Calculated properties

[DFT (LDA)] K2Pb2Ge2O7 (10-10) surface [P-3, trigonal], 10.0 Å thick film: ionization potential = 4.9 eV
[TM] TaNi2P2 [P-3m1, trigonal]: density of states within about 0.2 eV of the Fermi level = 0.548 states/eV per atom
[DFT-HSE06] CdZn5SSe5 [Cm, monoclinic], neutral native Zn interstitial, periodic cell with 36 atoms: theoretical widest gap near the Fermi level = 0.788 eV, theoretical gap between filled and empty levels = 0.435 eV
[DFT-HSE06] Y2CuAl3 (10-10) surface [P63/mmc, hexagonal], 14.3 Å thick film: density of states within about 0.2 eV of the Fermi level = 0.529 states/eV per atom
[DFT-HSE06] HfAuIn (11-20) surface [P-6m2, hexagonal], 9.3 Å thick film: work function = 4.5 eV
[PET-MAD-S 1.6 (machine-learned potential)] MgPd2Sb [Fm-3m], (110) surface, 11.4 Å film: surface energy = 0.8 J/m2
[DFT-r2SCAN] ScAsTe, (010)-oriented film, ca. 8 Å thick, in the ordered crystal's own setting: theoretical band gap = 0.4 eV
[HSEsol] Hf2TaSe6 [R-3, rhombohedral], two-dimensional (2D) nanosheet, number of layers: 3: density of states within about 0.2 eV of the Fermi level = 0.342 states/eV per atom
[DFT-r2SCAN] In2Ga3Al2N7 [Cm, monoclinic], neutral N vacancy (next to 2 Al, 1 Ga and 1 In), 42-atom supercell, referenced to the pure elements: formation energy = 4.3 eV
[DFT-PBEsol] Sc2Pt3Sn (10-10) surface [P-3m1, trigonal], 11.9 Å thick film: theoretical band gap = 0.0 eV
[DFT-PBEsol] Cr4BiSe8 [R-3m], neutral Se vacancy (site 1 of 2), 26-atom cell, from the pure elements: formation energy = 1.4 eV
[DFT-r2SCAN] TiWO3 (100) surface [C2/m, monoclinic], 20.8 Å thick film: work function = 4.1 eV
[DFT-r2SCAN] tungsten tetrachloride [C2/m, monoclinic], neutral W vacancy, periodic cell with 40 atoms: net spin moment of the cell = 0.000 μB, largest spin moment on one atom = 0.312 μB
[MACE-MPA-0 (machine-learned potential)] ordered Hf0.5Zr0.5Cr2 [F-43m, cubic], Mo substitutional on Cr, 1 out of 16: substitution energy = -0.1 eV
[DFT-PBEsol] CuAu-ordered CuInS2 [P-4m2], P substituting for In, 1 in 8: substitution energy = 2.5 eV
[DFT-HSE06] RuCo3 (11-20) surface [P-6m2, hexagonal], 3.8 Å thick film: magnetic moment = 1.9 μB/atom
[DFT-r2SCAN] Ti2As, (001)-oriented film, ca. 14 Å thick, outermost titanium exchanged for zirconium: density of states within about 0.2 eV of the Fermi level = 0.893 states/eV per atom
[DFT-HSE06] Ru2Co3Ni (11-20) surface [P3m1, trigonal], 7.8 Å thick film (remark: doubtful): work function = 4.3 eV
[DFT-PBEsol] Ti4AgIn3 [Fmmm], Zn substituting for In (next to 4 Ag and 8 Ti), 1 in 12: substitution energy = 0.3 eV
[GFN1-xTB (tight binding)] Ge2Si7C [Imm2, orthorhombic]: theoretical gap between filled and empty levels = 0.000 eV
[SevenNet-l3i5+D3(BJ) (machine-learned potential)] Cd3Zn3S4Te2 [Cm], neutral Cd-on-Te antisite (next to 1 Cd and 3 Zn), 36-atom cell, from the pure elements: formation energy = 1.9 eV
[DFT-HSE06] BaPbAlBiO6 [F-43m, cubic] (remark: doubtful: the cell and its end members may not have kept one structure): energy of mixing from Ba2AlBiO6 and Pb2AlBiO6 in the Fm-3m structure = -0.081 meV/atom
[PET-MAD-S 1.6 (machine-learned potential)] TaMo8 [I4/mmm, tetragonal]: elastic constant C44 = 95.82 GPa, Poisson's ratio (Hill average) = 0.267, longitudinal speed of sound in a polycrystal = 5.324 km/s, transverse speed of sound in a polycrystal = 3.003 km/s, elastic Debye temperature = 394.9 K
[DFT-HSE06] K2PbSSe [P-1]: lattice constant a = 4.365 Å, lattice constant b = 9.120 Å, lattice constant c = 9.586 Å